Formula  Space group  Case  Theory  Remark  Result
gallium nitride  -  Mn(i) center  r2SCAN with HSE06 band edges  a lower state may be missing; less sure for a partly filled d or f shell; a charge may not be stable; an unsure finite-size correction; the host's gap may be too narrow  ε(3+/2+) − Ev 0.15 eV; Ec − ε(3+/2+) 3.06 eV
amorphous indium gallium zinc oxide with an atomic ratio of In:Ga:Zn = 2:1:1  -  O atom (bonded to 1 In and 2 Ga; 2.95 Å from the defect) at an O vacancy holding one H (charge +1; as H on metal; the missing O was bonded to 1 In, 1 Ga and 1 Zn; nearest metals Ga at 1.7 Å, Zn at 2.1 Å, In at 2.1 Å, In at 3.6 Å and In at 3.8 Å)  r²SCAN  not checked against measurements; a learned potential made the glass; without the cell's charged background, about 0.2 eV higher per unit of positive charge; with the core hole its sign may differ  O 1s binding energy shift without final-state effects, relative to the O average in the defect-free film 0.39 eV; initial-state O 1s core-level binding energy shift relative to the same atom in the defect-free structure 0.09 eV
Mo(NH2)Cl4* decomposition to Mo(NH)Cl4* + H* over Mo/N-terminated β-Mo2N(001)  -  -  RPBE//rev-vdW-DF2  this method puts whole depositions too far uphill  ΔEr (each adsorbed species calculated separately) 0.13 eV
N on O's site in amorphous In-Ga-Zn oxide (In:Ga:Zn = 1:2:1)  -  charge -1, as a nitride ion, with N bonded to Ga at 1.88 Å, Ga at 1.92 Å, Zn at 2.01 Å, In at 2.18 Å  r²SCAN  a learned potential made the glass  harmonic wavenumber of the highest localised defect vibration (host immobilised) 711 cm-1; net charge on that N (Bader partitioning) -1.60 e
decomposition of adsorbed Al(CH3)2 to adsorbed Al(CH3) and adsorbed CH3 on Al/Rh-terminated RhAl(110)  -  -  optB88-vdW//rev-vdW-DF2  this method puts whole depositions too far uphill  ΔEr (each adsorbed species calculated separately) -0.25 eV
tungsten disilicide  #139  Al(W) center  r2SCAN + defect scattering theory  not checked against measurements; only the initial slope, as a whole at.% may add far less; may not be converged with the cell's size; spin-orbit coupling would change it  isotropic average of the dilute-limit defect resistivity per at.% 133 μΩ cm per at.%; Δρ0,a/c in the dilute limit 170 μΩ cm per at.%; out-of-plane (c-axis) residual resistivity per at.%, dilute limit 58.3 μΩ cm per at.%
the reaction RuCl2(CO)* → RuCl2* + CO* on Al-terminated RuAl(100)  -  -  optB88-vdW//rev-vdW-DF2  this method puts whole depositions too far uphill  ΔEr (each adsorbed species calculated separately) 1.59 eV
acetic acid adsorbed on amorphous InGaZnO4 with 6.9 OH per nm²  -  coverage 0.86 per nm², intact  HSE06-D3//r2SCAN+rVV10  not checked against measurements; one small patch, and a learned potential made the glass; the surface is metastable, as it has a lower form  adsorption energy E_ads (negative = exothermic) -1.24 eV